Computed values

Within PBEsol, tetragonal MgAu5Cu4 (P4/mmm) (remark: without LO-TO splitting) is found to have a top optical phonon of 260 cm⁻¹.
rhombohedral Sc3S2 (R-3c) was studied in PBEsol (remark: without LO-TO splitting), where its top optical phonon equals 381 cm⁻¹.
monoclinic Li2CaI4 (C2/m) was studied in PBEsol (remark: without LO-TO splitting), where its top optical phonon equals 316 cm⁻¹.
Within PET-OMat-S (machine-learned potential), monoclinic Zr2Ti2C3 (C2/m) (remark: without LO-TO splitting) is found to have a top optical phonon of 619 cm⁻¹.
Within PET-OMat-S (machine-learned potential), monoclinic Zr2VTe4 (C2/m) (remark: without LO-TO splitting) is found to have a top optical phonon of 213 cm⁻¹.
Within MACE-MPA-0 (machine-learned potential), Ta2RuNiSi2 (R3m) (remark: without LO-TO splitting) is found to have a top optical phonon of 320 cm⁻¹.
Within PBEsol, orthorhombic V3C2 (Cmcm) (remark: without LO-TO splitting) is found to have a top optical phonon of 801 cm⁻¹.
tetragonal CoPtCuAl5 (P4mm) was studied in PBEsol (remark: without LO-TO splitting), where its top optical phonon equals 356 cm⁻¹.